Simulation summary

Compound  Space group  System  Method  Remark  Result
Co  P6₃/mmc, no. 194  under uniaxial compression along [0001], all other stress components relaxed  DFT-r2SCAN  -  true compressive stress (at 0.8% compressive strain) 2.94 GPa; true compressive stress (at 2% compressive strain) 7.63 GPa; true compressive stress (at 4% compressive strain) 16.3 GPa; true compressive stress (at 6% compressive strain) 25.4 GPa; true compressive stress (at 8% compressive strain) 33.6 GPa; true compressive stress (at 10% compressive strain) 39.2 GPa
the gas-phase abstraction SiHCl3 + CF3 → SiCl3 + CHF3  -  -  transition-state theory with Eckart tunneling on PBE0-D3(BJ)//ωB97X-D3(BJ)  -  log10 of the rate constant in cm³ molecule⁻¹ s⁻¹ (100 °C, high-pressure limit) -14.5; log10 of the rate constant in cm³ molecule⁻¹ s⁻¹ (200 °C, high-pressure limit) -14.3; log10 of the rate constant in cm³ molecule⁻¹ s⁻¹ (300 °C, high-pressure limit) -14.2; log10 of the rate constant in cm³ molecule⁻¹ s⁻¹ (400 °C, high-pressure limit) -14.0
calcium- and hafnium-codoped wurtzite AlN, with 16.7% and 16.7% of cation sites occupied, respectively  -  fully relaxed, single Al₃₂Ca₈Hf₈N₄₈ SQS  DFT-HSE06  -  longitudinal sound speed along c at open circuit 7.16 km/s
Ti₂N  P4₂/mnm, no. 136  Ni solute, chemical-potential range limited by precipitation of the pure elements or by vacancies forming spontaneously, without other compounds as competing phases  DFT-r2SCAN  not checked against measurements  equilibrium activation energy of diffusion as an interstitial, from its most stable site (Ti-rich) 1.20 eV; equilibrium activation energy of diffusion as an interstitial, from its most stable site (N-rich) 2.60 eV
germanium dangling bond back-bonded to three germanium atoms near the interface of GeO₂ with Ge(001)  -  0.9 Å into the Ge from interface 1, total charge +1, reaction: Ge-H + H on an anion → bare Ge + H2  HISS  one path at one site in one model; not checked against measurements  energy of the initial state relative to the neutral dangling bond alone, H2 in the gas and a hole at the valence edge of Ge -1.14 eV; energy of the final state relative to the neutral dangling bond alone, H2 in the gas and a hole at the valence edge of Ge 0.31 eV
amorphous phase of In-Ga-Zn-O with 1:3:2 cation stoichiometry  -  O atom (of a hydroxyl; neighbours Ga at 1.99 Å (which has 5 O), Ga at 2.00 Å (4 O), In at 2.44 Å (6 O); H at 0.970 Å; 0.97 Å from the defect) at interstitial H (charge +1; as a hydroxyl; nearest metals Ga at 2.5 Å, Ga at 2.6 Å, In at 2.9 Å, In at 3.3 Å and Zn at 3.5 Å)  r2SCAN ΔSCF  a learned potential made the glass; without the cell's charged background, about 0.2 eV higher per unit of positive charge  core-level O 1s binding-energy shift (relative to its element's mean in the defect-free film) 2.30 eV
gas-phase reaction BiMe2(OiPr) → BiMe2 + OiPr  -  -  PBE0-D3(BJ)  -  Bi-O distance to the leaving ligand in the reactant 2.085 Å; total Wiberg-Mayer bond order to the leaving ligand 0.72; relaxed force constant of the bond that breaks 251 N/m; Bader charge on the leaving ligand in the reactant -0.61 e; electronic dissociation energy to unrelaxed fragments 268 kJ/mol
a-InGaZnO₄ (low density, 4.75 g/cc)  -  O atom (bonded to 1 Ga and 2 Zn; 3.80 Å from the defect) at an O vacancy holding two H (charge +2; as one H on metal and a hydroxyl; the missing O was bonded to 2 In and 1 Ga; nearest metals Ga at 1.7 Å, In at 2.0 Å, In at 2.4 Å, Ga at 3.3 Å and Zn at 3.8 Å)  HSE06 on r2SCAN geometries  such values missed their lab check; a learned potential made the glass; the sign means little, as η is near 1  quadrupole coupling C_Q of ¹⁷O -3.95 MHz
tetragonal (P42/nmc) HfO2 with Y on 6.25% of the cation sites and compensating vacancies on 1.56% of the O sites  -  clamped to the polar phase's (111) plane at +2% biaxial strain, in its own lowest orientation, one quasi-random Hf30Y2O63 cell  r2SCAN+rVV10  the tetragonal cell is distorted, and is tetragonal only on average  mean Born effective charge of Y 3.94 e; mean Born effective charge of Hf 5.16 e; mean Born effective charge of O -2.58 e
(101) face of alpha-cristobalite SiO₂ carrying 4.9 hydroxyls per square nanometre as single silanols  -  Cl atom (in Cl3HTa; bonded to Ta; Cl-Ta 2.25 Å) of the adsorbed product of the step O-TaCl4* + SiH4 → O-TaHCl3* + SiH3Cl (earlier: TaCl5 binds at O-H and loses Cl as HCl), areal coverage of 0.61 per square nanometer  PBEsol ΔSCF on r2SCAN+rVV10 geometries  its lab check passed, but had no case like this; the product may have lower forms  core-level Cl 2p3/2 binding energy (from the vacuum level of the adsorbate-free surface, calibrated to one measured line) 205.65 eV
*CH₃F → *CH₃ + *F on Al₃Ta(110) (Al-terminated)  -  -  harmonic transition-state theory on RPBE//rev-vdW-DF2  -  log10 of the forward rate constant in s⁻¹ (200 °C) 8.1; log10 of the forward rate constant in s⁻¹ (300 °C) 9.0; log10 of the forward rate constant in s⁻¹ (400 °C) 9.6; log10 of the backward rate constant in s⁻¹ (300 °C, per site at unit coverages) -10.0; log10 of the reaction probability per collision from the gas (300 °C) -6.4
isolated neutral He–V diatomic system  -  lowest electronic state found, classical scattering, repulsive part of the potential, He projectile on a stationary V target, lab-frame energy  scalar-relativistic r2SCAN  not checked against measurements  nuclear stopping cross section (at 108 eV) 18.0 eV Å²; nuclear stopping cross section (at 324 eV) 25.1 eV Å²; nuclear stopping cross section (at 1079 eV) 31.7 eV Å²; nuclear stopping cross section (at 3236 eV) 30.5 eV Å²